1. HfRhAl [Pnma], (010) surface, 8.5 Å film: r²SCAN+SOC (remark: doubtful: it includes the strain energy of another functional's geometry) surface energy 2.01 J/m2
2. Ga5 La4 Y1 [P4/mmm], (101) facet, 10.8 Å thick film: HSE12s theoretical band gap 0.00 eV
3. As1 Na1 O4 Zn1 [I-4], Sb_Zn, substitution level 1/5: DFT (LDA) net spin moment of the cell 1 μB, largest spin moment on one atom 0.271 μB
4. Cs2 F6 Rb1 Sc1 [Fm-3m], (110) facet, 9.9 Å thick film: DFT-r2SCAN surface energy 0.32 J/m2
5. O4 Pt1 Rb3 [I4/mmm], V_O[0], 32-atom supercell, elemental reference states: DFT-r2SCAN defect formation energy 0.46 eV
6. Ba1 Pt3 [C2/m], Ca_Ba (20-fold site), substitution level 1/9: DFT-r2SCAN density of states within about 0.4 eV of the Fermi level 0.543 states/eV per atom
7. As2 Ge1 Te4 [R-3m], Fe_Ge, 25% Fe-doped: r²SCAN+rVV10 (remark: doubtful) theoretical widest gap near the Fermi level 0.250 eV, theoretical gap between filled and empty levels 0.250 eV
8. Mn1 N1 [I4/mmm]: PBEsol+DMFT largest lasting moment of a d shell in the paramagnet 3.287 μB, largest instantaneous moment of a d shell 3.539 μB
9. Rb2KYF6 [P21/c], neutral Xe interstitial, 40-atom cell: r²SCAN-L theoretical widest gap near the Fermi level 6.365 eV, theoretical gap between filled and empty levels 6.365 eV
10. Ba1 Cu2 Se4 Sn1 [Ama2]: DFT-PBEsol theoretical widest gap near the Fermi level 0.467 eV, theoretical gap between filled and empty levels 0.467 eV; vs measured: band gap = 1.72 eV (orthorhombic)
11. MoNi5 [Cmmm], (100) surface, 7.1 Å film: SCAN+rVV10 theoretical band gap 0.00 eV
12. Bi1 Ca1 Co1 La2 [P2/m], Ce_La, substitution level 1/12: DFT-PBEsol density of states within about 0.4 eV of the Fermi level 0.727 states/eV per atom
13. Fe1 Nb3 Zr2 [R-3m]: BEEF-vdW density of states within about 0.4 eV of the Fermi level 0.993 states/eV per atom
14. WPd12 [Im-3], Zn substituting for Pd, 1 in 24: DFT-PBEsol substitution energy -0.99 eV
15. B2 C2 Mg1 [Pnnm], V_C[0], 60-atom supercell, elemental reference states: MS1 (remark: doubtful: it includes the strain energy of another functional's geometry) defect formation energy 4.85 eV
16. Cu1 Rh2 Zr1 [P4/mmm], V_Rh[0], 32-atom supercell, elemental reference states: r²SCAN+SOC (remark: doubtful: it includes the strain energy of another functional's geometry) defect formation energy 1.76 eV
17. Ag2 Ir1 Zn8 [Immm], (001) facet, 5.7 Å thick film: DFT-PBEsol surface energy 1.09 J/m2
18. hexagonal WN [P-6m2], Sr_W, substitution level 1/18: vdW-DF2 (remark: doubtful: it includes the strain energy of another functional's geometry) substitution energy -2.08 eV
19. Bi1 Ca1 Na3 Sb2 Sr2 [Amm2], (010) facet, 13.9 Å thick film: DFT-HSE06 theoretical band gap 0.80 eV
20. Co1 Ni3 Pt1 [I4mm], (110) facet, 3.6 Å thick film: EAM (force field) surface energy 2.24 J/m2
21. MnCo2Al [Fm-3m], Zr substituting for Co, 1 in 16: DFT-PBEsol (remark: doubtful: two programs disagree under PBEsol) substitution energy 2.05 eV
22. O2 Te1 U2 [I4/mmm], (101) facet, 11.1 Å thick film: DFT-r2SCAN (remark: doubtful) theoretical band gap 0.00 eV
23. Hf2 S7 Se3 Zr3 [Cm], free-standing 2D crystal, 1-layer-thick film: r²SCAN+rVV10 hole mass (harmonic mean over directions) 0.243 m_e
24. Rh2PtSn [P4/mmm], neutral Pt vacancy, 32-atom cell: MS-PBEl density of states within about 0.4 eV of the Fermi level 0.775 states/eV per atom
25. Al2 Ga3 N6 Sc1 [R3], V_Al[0] (site 1 of 2), simulation box of 48 atoms: r²SCAN50 theoretical gap between filled and empty levels 3.721 eV, net spin moment of the cell 3 μB, largest spin moment on one atom 0.684 μB
26. Sn3 Y5 [I4/mcm], (101) facet, 10.8 Å thick film: DFT (LDA) work function 3.61 eV
27. wurtzite HgS [P6_3mc]: HSE12s theoretical band gap 0.56 eV; vs measured: HgS (phase not stated): band gap = 2.0 eV (pigment vermilion)
28. Al5 Ba4 [P6_3/mmc], Cs_Ba (10-fold site), substitution level 1/16: r²SCAN+D4 (remark: doubtful: the moment doesn't fit the electron count, so bands are partly filled on this k-mesh) net spin moment of the cell 2.415 μB, largest spin moment on one atom 0.099 μB
29. Al4 Co1 Pt2 [R-3m]: DFT-PBEsol energy of formation -0.89 eV/atom
30. ZnCdHg8S4Se6 [C222]: MN15 theoretical band gap 1.24 eV
31. MgZn2SSe2 [Imm2]: DFT-PBEsol volume 22.4 Å³/atom
32. C2 Hf1 N2 Ti3 [P4mm]: SevenNet-l3i5 (machine-learned potential) bulk modulus 257 GPa